Simulation summary

Ga₅Y₄Ge (C2/m, #12) by PET-MAD-S 1.6 (machine-learned potential) -> wavenumber of the lowest-lying optical phonon at the Brillouin zone centre (negative if imaginary) 69.00 cm⁻¹
Ni₉CoFeMn (P4mm, #99) by PET-OMat-S (machine-learned potential) -> wavenumber of the lowest-lying optical phonon at the Brillouin zone centre (negative if imaginary) 110.7 cm⁻¹
Cu₄Au₃Rh (I4/mmm, #139) by HSE06 -> wavenumber of the lowest-lying optical phonon at the Brillouin zone centre (negative if imaginary) 78.16 cm⁻¹
MgPb₄S₅ (I4, #79) by PET-OMAD-S (machine-learned potential) -> wavenumber of the lowest-lying optical phonon at the Brillouin zone centre (negative if imaginary) 41.10 cm⁻¹
HgNaSe (C2/m, #12) by MACE-MPA-0 (machine-learned potential) (remark: doubtful: it relaxed to a cell whose proportions differ from the given one's by over 8%) -> wavenumber of the lowest-lying optical phonon at the Brillouin zone centre (negative if imaginary) 32.63 cm⁻¹
Fe₅VTa₄ (P4/mmm, #123) by MACE-MPA-0 (machine-learned potential) -> wavenumber of the lowest-lying optical phonon at the Brillouin zone centre (negative if imaginary) 48.16 cm⁻¹
NaLuTe2 (P63/mmc) by BEEF-vdW -> wavenumber of the lowest-lying optical phonon at the Brillouin zone centre (negative if imaginary) 29.10 cm⁻¹
AlIn₈ (I4/mmm, #139) by PET-OMat-S (machine-learned potential) -> wavenumber of the lowest-lying optical phonon at the Brillouin zone centre (negative if imaginary) 31.03 cm⁻¹
Zr4WC4 (I4/m) by PBEsol -> wavenumber of the lowest-lying optical phonon at the Brillouin zone centre (negative if imaginary) 153.1 cm⁻¹
Nb₃SbC (Cmcm, #63) by PET-OMat-S (machine-learned potential) -> wavenumber of the lowest-lying optical phonon at the Brillouin zone centre (negative if imaginary) 92.73 cm⁻¹
Ga₆NiCa (P4/mmm, #123) by HSE06 -> wavenumber of the lowest-lying optical phonon at the Brillouin zone centre (negative if imaginary) 58.82 cm⁻¹
Mg₂PdK₂Cl₈ (C2/m, #12) by PET-OMat-S (machine-learned potential) -> wavenumber of the lowest-lying optical phonon at the Brillouin zone centre (negative if imaginary) -75.83 cm⁻¹
IrKSe₂ (P3̄m1, #164) by GAM -> wavenumber of the lowest-lying optical phonon at the Brillouin zone centre (negative if imaginary) 88.26 cm⁻¹
Fe₂Te₃ (R3̄, #148) by PBEsol -> wavenumber of the lowest-lying optical phonon at the Brillouin zone centre (negative if imaginary) 91.55 cm⁻¹
Li2CuAsS4 (I-42m) by MACE-MPA-0 (machine-learned potential) -> wavenumber of the lowest-lying optical phonon at the Brillouin zone centre (negative if imaginary) 94.73 cm⁻¹
Ba₂AuKSb₂ (P6̄m2, #187) by SevenNet-l3i5 (machine-learned potential) -> wavenumber of the lowest-lying optical phonon at the Brillouin zone centre (negative if imaginary) -43.74 cm⁻¹
YScTa2O8 (I-4) by MACE-MPA-0 (machine-learned potential) -> wavenumber of the lowest-lying optical phonon at the Brillouin zone centre (negative if imaginary) 58.80 cm⁻¹
MnCo2Zn (Fm-3m) by HSE06 (remark: doubtful) -> wavenumber of the lowest-lying optical phonon at the Brillouin zone centre (negative if imaginary) 176.8 cm⁻¹
Al₂Ir₂FeMnZr₂ (P4̄m2, #115) by rVV10 -> wavenumber of the lowest-lying optical phonon at the Brillouin zone centre (negative if imaginary) 103.8 cm⁻¹
CoFeTaTi (F4̄3m, #216) by LDA -> wavenumber of the lowest-lying optical phonon at the Brillouin zone centre (negative if imaginary) 169.7 cm⁻¹
HfAl₂CdO₆ (P6̄m2, #187) by SevenNet-0 (machine-learned potential) -> wavenumber of the lowest-lying optical phonon at the Brillouin zone centre (negative if imaginary) -271.6 cm⁻¹
CO₂-III (Cmce, #64) by r²SCAN+D3(BJ) -> wavenumber of the lowest-lying optical phonon at the Brillouin zone centre (negative if imaginary) 61.05 cm⁻¹
Zn₃Cd₃SSe₅ (Cm, #8) by MACE-MPA-0 (machine-learned potential) -> wavenumber of the lowest-lying optical phonon at the Brillouin zone centre (negative if imaginary) 34.63 cm⁻¹
Ni2CuSn4 (R-3m) by PBEsol -> wavenumber of the lowest-lying optical phonon at the Brillouin zone centre (negative if imaginary) 72.10 cm⁻¹
Cd₃Au₄Ti₂ (P3̄m1, #164) by PBEsol -> wavenumber of the lowest-lying optical phonon at the Brillouin zone centre (negative if imaginary) 40.91 cm⁻¹
Mn₂Pt₃Fe₂ (C2/m, #12) by MACE-MPA-0 (machine-learned potential) (remark: not the ground state) -> wavenumber of the lowest-lying optical phonon at the Brillouin zone centre (negative if imaginary) 55.77 cm⁻¹
TiMn₂ZnO₆ (R3, #146) by PBEsol -> wavenumber of the lowest-lying optical phonon at the Brillouin zone centre (negative if imaginary) 124.5 cm⁻¹
C₁₅Bi₂O₁₅W₃ (P1̄, #2) by r²SCAN+rVV10 -> wavenumber of the lowest-lying optical phonon at the Brillouin zone centre (negative if imaginary) 16.92 cm⁻¹
Ga₂Li₂Y (I4/mmm, #139) by PET-OMat-S (machine-learned potential) -> wavenumber of the lowest-lying optical phonon at the Brillouin zone centre (negative if imaginary) 37.69 cm⁻¹
Mn₂CaTl₂Te₄ (C2/m, #12) by PET-OMat-S (machine-learned potential) -> wavenumber of the lowest-lying optical phonon at the Brillouin zone centre (negative if imaginary) 20.01 cm⁻¹
Pd₄CrTi (C2/m, #12) by PBEsol (remark: not the ground state) -> wavenumber of the lowest-lying optical phonon at the Brillouin zone centre (negative if imaginary) 98.19 cm⁻¹
BeHgZnCdS4 (Cm) by PET-OMAD-S (machine-learned potential) -> wavenumber of the lowest-lying optical phonon at the Brillouin zone centre (negative if imaginary) 30.87 cm⁻¹